{"compound": "adatom of tungsten on the C11b WSi2(112) surface with silicon as the topmost layer", "system": "terminating atoms displaced, lowest energy found at the periodicity of the truncated bulk", "method": "PBEsol + transition-state theory with r2SCAN vibrations", "remark": "the same calculation in r2SCAN missed its lab check on pure metals' adatoms; its lowest form is W on Si's site plus Si adatom; a lower path may exist; may depend on the cell's size; this form of the face wouldn't be stable in equilibrium; may not be converged with the cell's size", "log10 of the surface diffusion coefficient for mass transport times layer thickness, δD_s in cm³/s, at 100 °C along [11-1] for the stoichiometric crystal": -61.2, "log10 of the surface diffusion coefficient for mass transport times layer thickness, δD_s in cm³/s, at 300 °C along [11-1] for the stoichiometric crystal": -42.4, "log10 of the surface diffusion coefficient for mass transport times layer thickness, δD_s in cm³/s, at 400 °C along [11-1] for the stoichiometric crystal": -37.2}